Task: estimate the r²SCAN-D4//PBE0-D3(BJ) result for the gas-phase reaction MgCp(OMe) → MgCp + OMe (remark: not checked against measurements).
Answer: bond dissociation enthalpy at 298 K 367.1 kJ/mol